r2SCAN+rVV10 gives amorphous 72.4Al2O3·27.6SiO2 (remark: a learned potential made the glass) an electronic dielectric constant εel of 2.68 and an ε(0) of 8.00.

r2SCAN+rVV10 gives amorphous 66.7Al2O3·23.3SiO2·10ZrO2 (remark: a learned potential made the glass) an electronic dielectric constant εel of 2.85 and an ε(0) of 9.09.

r2SCAN+rVV10 gives amorphous 62.5SiO2·13.1La2O3·11.9B2O3·12.5GeO2 (remark: a learned potential made the glass) an electronic dielectric constant εel of 2.74 and an ε(0) of 7.79.

r2SCAN+rVV10 predicts that amorphous 76.5SnO2·23.5In2O3 (remark: a learned potential made the glass) has an electronic dielectric constant εel of 4.42 and an ε(0) of 16.2.